DFT results

## TiN (No. 225), type-B close-packed step edge with a triangular microfacet on the Ti-terminated (111) face, unreconstructed, one layer high, from the vicinal (553) surface with terraces 11.2 Å wide, lowest-energy edge termination in PBEsol at midway chemical potentials, whose least coordinated atom is Ti with 3 neighbours, with 0.67 more N atoms per period than the crystal and its terraces would have, for the Ti atom with 4 neighbours within 2.53 Å
DFT (PBEsol) results
displacement Δz from the ideal bulk site along the outward normal of the vicinal surface: -0.06 angstrom
mean bond strain with respect to the bulk crystal: -2.4 %
centre of gravity of the occupied d states referenced to the Fermi energy: -2.89 eV

## (100)-oriented SiC surface (No. 216), 19.6 Å slab, relaxed in the 1×1 cell, cut between atomic planes 1.09 Å apart, with Si outermost on one side and C on the other, on the side cut with Si outermost, for the C atom 1.11 Å below the outermost atom
r2SCAN meta-GGA results
remark: may depend on the slab's thickness
out-of-plane displacement Δz from the bulk site (positive outward): -0.01 angstrom
lateral displacement relative to the bulk-terminated position: 0.00 angstrom
Bader charge: -2.72 e
minimum C-Si distance: 1.879 angstrom